## wurtz-kesterite Ag2ZnSiS4
r2SCAN results
hydrogenic donor binding energy: 45.9 meV
effective Bohr radius of a hydrogenic donor: 18.4 Å
static dielectric constant for point-charge screening: 8.5

## mullite-type YMn2O5
r²SCAN+rVV10 results
bulk modulus B0: 184 GPa

## ZnMn3Te4 (221) surface (space group No. 215)
r²SCAN+rVV10 results
remark: may be polar
surface energy per unit area: 0.6 J/m^2

## HfTi2 (space group No. 63), no spin
r2SCAN results
V/N: 19 Å³/atom